DFT results

electron-impact ion-pair formation from gas-phase MoCl3Br2 giving MoCl2Br2⁺ and Cl⁻
functional: r2SCAN-D4//ωB97X-D3(BJ)
remark: not checked against measurements
thermochemical threshold at 0 K: 6.88 eV

zinc-blende Si0.5Ge0.5 [F-43m], Pd on the Si site, ordered alloy, total magnetic moment 1 μB for q = +1 and 0 μB for q = 0
functional: HISS
remark: the same atoms are lower as another defect; the spin is unsure; a lower electronic state was found; such values missed their lab check
E(q = +1, R_eq of q = 0) − E(q = +1, R_eq of q = +1): 0.16 eV
Huang-Rhys parameter for charge state +1, from the relaxed geometry of charge state 0: 16
effective harmonic phonon energy of the q = +1 potential energy curve in the +1/0 configuration coordinate diagram: 10 meV
E(q = 0, R_eq of q = +1) − E(q = 0, R_eq of q = 0): 0.24 eV
Huang-Rhys parameter for charge state 0, from the relaxed geometry of charge state +1: 19
effective harmonic phonon energy of the q = 0 potential energy curve in the +1/0 configuration coordinate diagram: 12 meV

AlCl3 adsorbed on Al/Ni-terminated NiAl(110) precovered with 7.5 Cl per nm², 0.94 nm² cell
functional: RPBE//rev-vdW-DF2
remark: the same calculation in rev-vdW-DF2 missed its lab check on clean surfaces; the layer rearranges into a higher form than its reference, and a lower one may exist; an adsorbed state may be short-lived
adsorption energy (negative values indicate binding): 1.05 eV
change in adsorption energy relative to the clean surface (positive = weaker binding): 1.83 eV

CH3NCHCH* dissociation to CH3NCHC* + H* on the CoSi(100) surface exposing both Co and Si
functional: optB88-vdW//rev-vdW-DF2
remark: the same calculation in rev-vdW-DF2 missed its lab check; the barrier may be too low, as DFT didn't follow the whole path
transition-state energy relative to the adsorbed reactant: 0.70 eV

α-cristobalite SiO2(101) with 4.9 single silanols per nm², C atom (in C4H11O2Si; bonded to 3 H and C) of the adsorbed product of the step O-Si(nPr)(OMe)2* + H2O → O-Si(nPr)(OH)(OMe)* + MeOH (earlier: Si(nPr)(OMe)3 binds at O-H and loses OMe as MeOH), coverage 0.61 per nm²
functional: r2SCAN ΔSCF on r2SCAN+rVV10 geometries
remark: not checked against measurements; the product may have lower forms
core-level C 1s binding-energy shift (relative to C bonded to 3 H and C in gaseous Si(nPr)(OMe)3): -0.34 eV
initial-state part of the C 1s shift (relative to C bonded to 3 H and C in gaseous Si(nPr)(OMe)3): 0.37 eV
final-state (screening) part of the C 1s shift (relative to C bonded to 3 H and C in gaseous Si(nPr)(OMe)3): -0.71 eV

Cl + Re system (two neutral atoms in free space), lowest state found, referenced to the free atoms
functional: scalar-relativistic MP2
remark: not checked against measurements
interaction energy ΔE_int at 0.9 Å: 209.6 eV

m-hafnium oxide, Sn on the Hf site
functional: r2SCAN with HSE06 band edges
zero-phonon transition energy for hole capture by the q = -2 defect: 4.22 eV
relaxation energy for hole capture in charge state -2: 0.98 eV
⟨ħω⟩ (h⁺ capture, initial q = -2): 65 meV
HR factor S, lower limit (h⁺ capture, charge state -2): 15.1
classical nonradiative hole-trapping barrier (defect charge -2 before capture): 2.68 eV
PL band width W(300 K) for hole capture by the -2 state: 0.64 eV

Cr-doped wurtzite AlN with Cr on 16.7% of cation sites, stress-free, Al40Cr8N48 SQS supercell, one configuration, monodomain
functional: DFT (r2SCAN)
remark: the same calculation in r2SCAN+rVV10 missed its lab check; the gap is narrow, which makes responses unsure
d33,f of a substrate-clamped film along the c axis: 5.51 pm/V

free-standing (101) slab of tetragonal (P42/nmc) ZrO2 with 3 cation layers, indexed in a 3.6 × 3.6 × 5.2 Å basis, double-sided H2O adsorption, 4 per side per 45 Å² cell
functional: PBEsol on r2SCAN+rVV10 geometries
remark: the same calculation in r2SCAN+rVV10 missed its lab check
γ_surf (mean of both faces, relative to the crystal and free H2O at 0 K): -0.34 J m⁻²
ΔE_ads per H2O vs. the bare slab (exothermic if negative): -1.083 eV

non-crystalline In–Ga–Zn oxide with [In]:[Ga]:[Zn] = 1:2:1, O atom (bonded to 1 In, 1 Ga and 2 Zn; 2.55 Å from the defect) at interstitial H (charge -1; as H on metal; nearest metals Zn at 1.7 Å, Ga at 1.9 Å, Ga at 2.5 Å, Ga at 2.8 Å and Zn at 3.1 Å)
functional: HSE06 on r2SCAN geometries
remark: such values missed their lab check; a learned potential made the glass; usually not the lowest form at this charge; includes a lasting rearrangement of the glass
NQCC C_Q for ¹⁷O: 1.05 MHz

clean (110) surface of tungsten, reaction EtI → C2H4* + I* + H* (in which further bonds part too; EtI = iodoethane), 1.13 nm² supercell
functional: r2SCAN+rVV10
remark: this method missed its lab check on barriers; a structure isn't fully relaxed
transition-state energy relative to the adsorbed state: 0.17 eV
apparent barrier (transition state vs. separated reactants): -1.38 eV

structurally reorganized variant of NH2- and NH-bearing amorphous Si3N4, one impact of a neutral 25 eV Ar atom, incident along the normal, on a line that passes 1.32 Å from N 3.1 Å below the top and 1.86 Å from N 2.8 Å below the top, slab at 0 K, depths below the host's highest atom, negative above it
functional: r2SCAN molecular dynamics
remark: one trajectory, not a mean; a learned potential made the glass
ΔE_pot(t = 35.3 fs): 13.90 eV
ΔE_pot(t = 53.1 fs): 12.94 eV
ΔE_pot(t = 82.7 fs): 10.05 eV
ΔE_pot(t = 112.5 fs): 10.65 eV
ΔE_pot(t = 143.8 fs): 8.45 eV
ΔE_pot(t = 175 fs): 7.41 eV

dissociation of adsorbed CO2 into CO* and O* on Si-terminated Mo3Si(110)
functional: r2SCAN+rVV10//rev-vdW-DF2
remark: the same calculation in rev-vdW-DF2 missed its lab check
transition-state energy relative to the adsorbed reactant: 0.41 eV
apparent activation barrier, referenced to the gas-phase reactant: -0.07 eV

cubic iridium [Fm-3m], free-standing (111) slab, 1.11 nm thick,, 5 atomic planes, ordered array of 7.8 H adatoms per nm² on the upper surface
functional: RPBE on rescaled r2SCAN geometries
density of states at the Fermi energy per conductor atom: 1.09 states/(eV atom)

clean Si(001)-(2×1), reaction SiH2Cl2(g) → SiH2Cl* + Cl* (dissociative adsorption; the two halves go to the two atoms of one dimer) at whichever two nearby dimer atoms give the lowest path (bare Si and bare Si), 2.36 nm² surface cell
functional: transition-state theory on rev-vdW-DF2//r2SCAN+rVV10
remark: r2SCAN+rVV10 missed its lab check on barriers
log10 of the rate coefficient in s⁻¹ for crossing the barrier out of the adsorbed state at 800 °C: 11.5
log10 of the rate coefficient in s⁻¹ for crossing the barrier out of the adsorbed state at 1000 °C: 11.6

a free-standing (100) film of 6 cation layers cut from brookite (Pbca) TiO2, indexed on a 9.2 × 5.4 × 5.1 Å cell, at -2% biaxial strain, bare
functional: PBEsol on r2SCAN+rVV10 geometries
remark: not checked against measurements
γ_surf (mean of both faces, relative to the equally strained crystal): 1.16 J m⁻²
abs(E_vac(top face) − E_vac(bottom face)): 0.00 eV

AlMe2(OiPr) adsorbed on Ge(100)-(2×1), with one H on each dimer atom, undissociated, 0.78 molecules/nm²
functional: r2SCAN+rVV10
remark: at best metastable, as a reacted form is lower in r2SCAN+rVV10
shortest Al-H bond length between adsorbate and surface: 2.03 angstrom
largest change in aluminum-carbon bond length on adsorption: 0.012 angstrom
largest change in aluminum-oxygen bond length on adsorption: 0.011 angstrom

tetragonal Sc2MgGa2 [P4/mbm], cell and coordinates from the r²SCAN meta-GGA
functional: r2SCAN + Boltzmann transport with a constant mean free path
remark: this method missed its lab check; the bands' parts of the mean Hall coefficient nearly cancel, so unequal scattering could change even its sign
ordinary low-field Hall coefficient R_H for B ∥ a at 295 K (negative for electrons): 2.80 ×10⁻¹⁰ m³/C
ordinary weak-field Hall coefficient at 295 K with the field along the c axis (negative for electron-like carriers): -5.37 ×10⁻¹⁰ m³/C
direction-averaged initial slope dρ_H/dB of the ordinary Hall resistivity at 295 K (negative if electron-like): 0.077 ×10⁻¹⁰ m³/C

a-Ta2O5 (4.7 OH/nm²), reaction O-H* + MoO2Br2 → O-MoO2Br* + HBr, 1.27 nm² slab cell, gas phase at 10 Pa
functional: transition-state theory on optB88-vdW//r2SCAN+rVV10
remark: r2SCAN+rVV10 missed its lab check on sticking probabilities; a lower path may exist; includes a surface proton's move; one patch of a glass that a learned potential made; the product isn't quite the equation's; the slab has a lower form; with estimated vibrations
base-10 logarithm of the per-site net rate in s⁻¹ at 150 °C, assuming no competing reactions: 4.2
base-10 logarithm of the per-site net rate in s⁻¹ at 250 °C, assuming no competing reactions: 4.1
base-10 logarithm of the per-site net rate in s⁻¹ at 350 °C, assuming no competing reactions: 4.1
base-10 logarithm of the per-site net rate in s⁻¹ at 450 °C, assuming no competing reactions: 4.0

aqueous conversion of [MoO2(C3H2O4)(OH)(H2O)]⁻ (distorted octahedral, singlet, ligand bound by 2 carboxyl O) to [MoO2(C3H2O4)(OH)]⁻ (trigonal bipyramidal, singlet, ligand bound by 2 carboxyl O), balanced by liquid water; ligand, in any protonation state: malonate
functional: r2SCAN-D4/SMD//B3LYP-D4 with no outer waters
remark: not checked against measurements
standard Gibbs energy difference (products − reactants) at 25 °C: 3.6 kJ mol⁻¹

Br atom transfer from adsorbed SiBrCl to the Si-terminated (112) surface of tetragonal MoSi2, leaving SiCl*
functional: harmonic transition-state theory on RPBE//rev-vdW-DF2
remark: the surface itself rearranges
log10 of the reverse rate constant in s⁻¹ at 300 °C, per site at unit coverages: 7.0

interstitial H in a-InGaZnO4 at a reduced density of 4.75 g/cm³, N = 168 atoms, sample 2
functional: r2SCAN + transition-state theory
remark: a learned potential made the glass; the activation energy is too high, to judge by measurements
log₁₀ D_q (cm² s⁻¹), q = +1, at 100 °C: -21.9
log₁₀ D_q (cm² s⁻¹), q = +1, at 200 °C: -17.6
log₁₀ D_q (cm² s⁻¹), q = +1, at 300 °C: -14.7
log₁₀ D_q (cm² s⁻¹), q = +1, at 400 °C: -12.7

Y2O3 glass, reaction Y-O + H2O → Y-OH + H-O of one molecule with one Y-O bond, one typical site: 2.49 Å bond, attacked Y with 5 O neighbors, leaving O with 4 Y neighbors, angles to the bond 102°, 114° and 115°
functional: PBE0-D3(BJ) on r2SCAN+rVV10 geometries
remark: a learned potential made the glass; the molecule falls apart with no barrier; the attacked bond doesn't fully break
theoretical product-state energy gap of the cell at the Gamma point: 5.74 eV

monoclinic (P21/c) HfO2 with Nb on 3.12% of the cation sites and N on 1.56% of the anion sites, stress-free, one quasi-random Hf31NbO63N cell
functional: DFT-PBEsol
remark: not checked against measurements
shortest axis of the pseudocubic unit cell: 5.092 angstrom
intermediate pseudocubic lattice constant: 5.171 angstrom
longest pseudocubic lattice constant: 5.272 angstrom